Within r2SCAN+rVV10, a (001)-oriented Ga<sub>3</sub>Ti<sub>2</sub>Li<sub>2</sub>Na surface (P4/nmm, no. 129) is found to have a surface formation energy of 0.21 J m⁻².
Within r²SCAN, PdZn<sub>2</sub>K<sub>2</sub>O<sub>4</sub> (Pbam, no. 55) is found to have a magnetic moment of 0.00 μ_B/atom.
Within r²SCAN, Ba3Ag2O5 (Immm) is found to have an elastic shear modulus of 43 GPa and an elastic modulus (E) of 111 GPa.
Within r²SCAN, a (111)-oriented CuGe surface (P2<sub>1</sub>3, no. 198) (remark: perhaps lowered by a distortion) is found to have a surface formation energy of 0.21 J m⁻².
Within r2SCAN+rVV10, WTa (Cmmm, no. 65) is found to have an elastic shear modulus of 80 GPa and an elastic modulus (E) of 219 GPa.
Within RPA, on RPBE's structures, a (0001)-oriented Ga<sub>3</sub>Ni<sub>2</sub>CoTi<sub>3</sub> surface (P-6, no. 174) (sites: 2) is found to have an E<sub>ads</sub>^RPA(CO) of -2.59 eV.
Within r²SCAN, a (141)-oriented AlMn<sub>4</sub>B<sub>4</sub> surface (Immm, no. 71) is found to have a surface formation energy of 2.32 J m⁻².
Within derived from a search for surface states (r2SCAN), IrSiS (P21/c) is found to have a surface-to-bulk band gap ratio (semilocal DFT) of 72 %.
Within r²SCAN, In<sub>5</sub>Hg<sub>3</sub>AuAg<sub>15</sub> (C2/m, no. 12) is found to have a calculated bandgap energy of 0.00 eV.
Sn<sub>4</sub>InNi<sub>3</sub>Sb (P-3m1, no. 164) was studied in r²SCAN, where its volume equals 20.1 Å^3/atom.
CuCa<sub>4</sub>B<sub>3</sub>N<sub>6</sub> (Im-3m, no. 229) was studied in r2SCAN+rVV10, where its volume equals 12.8 Å^3/atom.
a (211)-oriented cubic BAs surface (F-43m, no. 216) was studied in r2SCAN+rVV10 (remark: may be polar), where its surface formation energy equals 2.12 J m⁻².